Task: estimate the one-shot HSE06 on r2SCAN+rVV10 orbitals and geometries result for a free-standing (100) film of 8 cation layers cut from anatase (I41/amd) TiO2 (2×1 cell, with 4 HCl taken up on each face per 72 Å² cell) (remark: not checked against measurements; these methods wrongly put other TiO2 phases below rutile).
Answer: energy relative to bulk rutile (P42/mnm) and isolated HCl at 0 K -139.4 meV per cation and relative energy of the corresponding bulk phase (bulk rutile, P42/mnm, taken as zero) -90.5 meV per cation